## Cu1 Mn1 Se1 Te1 [Cm, #8], neutral vacant Se site, 32-atom cell, from the pure elements
r2SCAN results
remark: doubtful: it includes the strain energy of another functional's geometry
defect formation energy: 2.6 eV